Simulation summary

Within DD-PBE0 on r²SCAN geometries, an La atom inserted into amorphous Ga2O3 (most stable site in each amorphous cell, cell-averaged) (remark: not checked against measurements; a learned potential made the glass; a charge between them is left out, as it didn't stay on the guest) is found to have an E(+3/+1) - E_VBM of 3.72 eV. Ba_{Ge} in zinc-blende GeSi (F-43m) was studied in r²SCAN with HSE06 band edges (remark: a charge may not be stable; not converged with the cell's size), where its E(-1/-2) - E_VBM equals 0.85 eV and its E_CBM - E(-1/-2) equals 0.24 eV. Zn_{Si}-Ni_{i} in Si (M_tot = 2 μ_B at q = 0, M_tot = 1 μ_B at q = -1) was studied in HISS (remark: the spin is unsure; this method missed its lab check), where its E(0/-1) - E_VBM equals 0.69 eV and its E_CBM - E(0/-1) equals 0.73 eV. Within DD-RSH-CAM, interstitial Al in rutile MgF2 (P42/mnm) (remark: a lower state may be missing; the host's gap may be too wide; this method missed its lab check) is found to have an E(+3/+1) - E_VBM of 9.89 eV and an E_CBM - E(+3/+1) of 4.31 eV. Interstitial Zn in α-TeO2 (P41212) was studied in G₀W₀@r²SCAN + r²SCAN relaxation energies (remark: a lower state may be missing; the host's gap may be too narrow; the carriers probably lie mostly on the host's atoms; not converged with the cell's size; not checked against measurements), where its E(+2/0) - E_VBM equals 2.72 eV. Within r²SCAN, V_{O}-V_{O} in tetragonal GeO2 (ground-state structure at each charge state q) (remark: not checked against measurements) is found to have an E(+1/0) - E_VBM of 2.05 eV, a dε(+1/0)/dP, referenced to the VBM of -20 meV/GPa and a pressure dependence of the (+1/0) level depth below E_C, d(E_C − E_T)/dP of 71 meV/GPa. Within G₀W₀@r²SCAN + r²SCAN relaxation energies, W_{B} in BN (F-43m) (remark: spin-orbit coupling matters here, and is left out; less sure for a partly filled d or f shell; a charge may not be stable; the host's gap may be too narrow; a doubtful quasiparticle; not converged with the cell's size; not checked against measurements) is found to have an E(0/-1) - E_VBM of 6.34 eV. Be_{C} in cubic diamond (C) (M_tot = 1 μ_B at q = -1, M_tot = 0 μ_B at q = -2) was studied in HISS (remark: this method missed its lab check), where its E(-1/-2) - E_VBM equals 2.57 eV and its E_CBM - E(-1/-2) equals 3.45 eV. Within r²SCAN+rVV10 with HSE06 band edges, Cl_{Se} in As2Se3 (C2/m) (Wyckoff position 4i, 3-fold coordinated by As, average bond length 2.62 Å) (remark: this method missed its lab check) is found to have an E(+1/-1) - E_VBM of 0.75 eV and an E_CBM - E(+1/-1) of 0.31 eV. one Na interstitial in carbon-doped oxide (SiCOH) with one in four bridges being CH2 (most stable site in each amorphous cell, cell-averaged) was studied in PBEsol on r²SCAN geometries (remark: not checked against measurements; the glass is a bond-switching model; charge or spin leaves the guest in some cells), where its E(+1/0) - E_VBM equals 4.38 eV. a single Ca interstitial in a-C:H with 36% H content (most stable site in each amorphous cell, cell-averaged) was studied in DD-PBE0 on r²SCAN geometries (remark: not checked against measurements; the glass is a bond-switching model; charge or spin leaves the guest in some cells; an electronic state is unsure), where its E(+1/0) - E_VBM equals 2.40 eV. Within DD-r²SCAN, F on O's site next to a vacancy of O in alpha-Al2O3 (R-3c) (in its lowest form at each charge) (remark: not checked against measurements) is found to have an E(0/-1) - E_VBM of 8.54 eV, a dε(0/-1)/dP, referenced to the VBM of 29 meV/GPa and a pressure dependence of the (0/-1) level depth below E_C, d(E_C − E_T)/dP of 22 meV/GPa. Within DD-r²SCAN, Al_{In}-N_{O} in bixbyite In2O3 (Ia-3) (ground-state structure at each charge state q) (remark: not checked against measurements) is found to have an E(+2/+1) - E_VBM of 2.34 eV, a dε(+2/+1)/dP, referenced to the VBM of -41 meV/GPa and a pressure dependence of the (+2/+1) level depth below E_C, d(E_C − E_T)/dP of 77 meV/GPa. Within r²SCAN+rVV10 with HSE06 band edges, C_{Al} in aluminum antimonide (AlSb) (remark: spin-orbit coupling matters here, and is left out; this method missed its lab check) is found to have an E(+1/0) - E_VBM of 0.69 eV, an E_CBM - E(+1/0) of 1.07 eV, an E(0/-1) - E_VBM of 1.11 eV and an E_CBM - E(0/-1) of 0.65 eV. Within HSE06, freestanding SnO monolayer with one Sn vacancy (remark: such values missed their lab check) is found to have an E(+1/0) - E_VBM of 0.35 eV, an E_CBM - E(+1/0) of 3.64 eV, a (+1/0) charge transition level relative to the vacuum level of -5.75 eV, an E(0/-1) - E_VBM of 1.54 eV, an E_CBM - E(0/-1) of 2.45 eV and a (0/-1) charge transition level relative to the vacuum level of -4.56 eV. Mo_{i} in FeSi-type RuSi (P213) was studied in DD-RSH-CAM + a hydrogenic model with r²SCAN's band mass (remark: an unsure finite-size correction; a lower state may be missing; spin-orbit coupling matters here, and is left out; less sure for a partly filled d or f shell; a level near a band edge may be too shallow; this method missed its lab check), where its E(+2/+1) - E_VBM equals 0.42 eV, its E_CBM - E(+2/+1) equals 0.04 eV, its E(+1/0) - E_VBM equals 0.46 eV and its E_CBM - E(+1/0) equals 0.01 eV. Within HSE06, Ni_{W} in 2H-WS2 (remark: less sure for a partly filled d or f shell; a charge may not be stable; a lower state may be missing; this method missed its lab check) is found to have an E(-1/-2) - E_VBM of 1.30 eV and an E_CBM - E(-1/-2) of 0.29 eV. Ca on In's site in InAl7N8 (Cm) (an ordered alloy) was studied in r²SCAN with HSE06 band edges + a polaron self-interaction correction (remark: the host's gap may be too narrow; this method missed its lab check), where its E(0/-1) - E_VBM equals 1.52 eV and its E_CBM - E(0/-1) equals 3.01 eV. Within DD-r²SCAN, Mg_{Hf}-H_{i} in hafnium zirconium oxide (HfZrO4) (Pc) (alloy with ordered site occupancies, energetically preferred defect structure taken separately for each charge) (remark: the pair may not be bound; not checked against measurements) is found to have an E(-1/-3) - E_VBM of 4.83 eV, a dε(-1/-3)/dP, referenced to the VBM of 14 meV/GPa and a pressure dependence of the (-1/-3) level depth below E_C, d(E_C − E_T)/dP of -1 meV/GPa. Within r²SCAN, Sb_{Zr} in monoclinic ZrO2 (P21/c) (ground-state structure at each charge state q) (remark: not checked against measurements) is found to have an E(+1/-1) - E_VBM of 2.48 eV, a dε(+1/-1)/dP, referenced to the VBM of 36 meV/GPa and a pressure dependence of the (+1/-1) level depth below E_C, d(E_C − E_T)/dP of -35 meV/GPa. F_{O}-V_{Ga} in β-Ga2O3 (C2/m) (ground-state structure at each charge state q) was studied in r²SCAN (remark: not checked against measurements), where its E(0/-1) - E_VBM equals 0.48 eV, its dε(0/-1)/dP, referenced to the VBM equals -10 meV/GPa and its pressure dependence of the (0/-1) level depth below E_C, d(E_C − E_T)/dP equals 55 meV/GPa. nitrogen substituting for oxygen in amorphous InGaZnO4 (where the host O had one 1.91 Å bond to Zn and three bonds to In of 2.16, 2.16 and 2.29 Å) was studied in r²SCAN (remark: a learned potential made the glass; not checked against measurements, and a related check on crystals missed; one site in one model), where its E(+1/-1) - E_VBM equals 0.40 eV. an Bi atom inserted into amorphous Si3N4 (most stable site in each amorphous cell, cell-averaged) was studied in HSE06 on r²SCAN geometries (remark: not checked against measurements; a learned potential made the glass; the guest binds to a flaw of the glass in some cells), where its E(+3/+2) - E_VBM equals 1.51 eV, its E(+2/+1) - E_VBM equals 1.74 eV and its E(+1/-1) - E_VBM equals 2.54 eV. Within r²SCAN, interstitial O in amorphous In-Ga-Zn oxide (In:Ga:Zn = 4:1:1) (at a site where it rests at charge 0 as a peroxide ion, with O bonded to Zn at 2.08 Å, In at 2.16 Å, and O bonded to In at 2.18 Å, In at 2.31 Å, Zn at 2.36 Å) (remark: a learned potential made the glass; not checked against measurements, and a related check on crystals missed; one site in one model) is found to have an E(0/-2) - E_VBM of 0.77 eV. P substitutional at the Se site of freestanding single-layer 1T-SnSe2 was studied in r²SCAN+rVV10 + SOC (remark: the same atoms are lower as another defect; such values missed their lab check), where its E(+2/+1) - E_VBM equals -0.46 eV, its E_CBM - E(+2/+1) equals 1.54 eV, its (+2/+1) charge transition level relative to the vacuum level equals -6.76 eV, its E(+1/-1) - E_VBM equals 0.56 eV, its E_CBM - E(+1/-1) equals 0.51 eV and its (+1/-1) charge transition level relative to the vacuum level equals -5.73 eV. Os_{Si} in α-quartz SiO2 (ground-state structure at each charge state q) was studied in r²SCAN (remark: the spin is unsure; not checked against measurements), where its E(0/-1) - E_VBM equals 3.76 eV, its dε(0/-1)/dP, referenced to the VBM equals 46 meV/GPa and its pressure dependence of the (0/-1) level depth below E_C, d(E_C − E_T)/dP equals 48 meV/GPa. Si on Sb's site in orthorhombic Sb2Se3 (Pnma) (on the 4c site with 5 Se neighbours at a mean 2.84 Å) was studied in DD-RSH-CAM (remark: a lower state may be missing; this method missed its lab check), where its E(+1/-1) - E_VBM equals 0.98 eV and its E_CBM - E(+1/-1) equals 0.42 eV. Within HSE06, Ta on Ga's site in zinc-blende GaAs (F-43m) (remark: spin-orbit coupling matters here, and is left out; less sure for a partly filled d or f shell; a charge may not be stable) is found to have an E(+2/+1) - E_VBM of 0.13 eV and an E_CBM - E(+2/+1) of 1.23 eV. Ni_{In} in indium phosphide (InP) was studied in r²SCAN+rVV10 with HSE06 band edges (remark: less sure for a partly filled d or f shell; this method missed its lab check), where its E(0/-1) - E_VBM equals 0.61 eV and its E_CBM - E(0/-1) equals 0.81 eV. In experiments on InP (F-43m), the defect level above the valence band is 0.48 eV (for Ni, first acceptor, isolated substitutional, DLTS) and the defect level above the valence band is 0.48 eV (for Ni, first acceptor, substitutional, DLTS). Within HSE06, Ru_{Hf} in monoclinic HfO2 (P21/c) (M_tot = 2 μ_B at q = 0, M_tot = 1 μ_B at q = -1) is found to have an E(0/-1) - E_VBM of 2.76 eV and an E_CBM - E(0/-1) of 2.96 eV. Within HSE06, the V-for-Se substitution in freestanding monolayer 2H-WSe2 (remark: such values missed their lab check) is found to have an E(+1/0) - E_VBM of 0.34 eV, an E_CBM - E(+1/0) of 1.73 eV, a (+1/0) charge transition level relative to the vacuum level of -5.13 eV, an E(0/-1) - E_VBM of 1.57 eV, an E_CBM - E(0/-1) of 0.51 eV and a (0/-1) charge transition level relative to the vacuum level of -3.91 eV. Within r²SCAN+rVV10, In on Sn's site in free-standing monolayer 1T-SnS2 (remark: one charge is never the lowest in HSE06 (negative U); such values missed their lab check) is found to have an E(+1/0) - E_VBM of 0.47 eV, an E_CBM - E(+1/0) of 1.48 eV, a (+1/0) charge transition level relative to the vacuum level of -6.64 eV, an E(0/-1) - E_VBM of 0.53 eV, an E_CBM - E(0/-1) of 1.43 eV and a (0/-1) charge transition level relative to the vacuum level of -6.59 eV.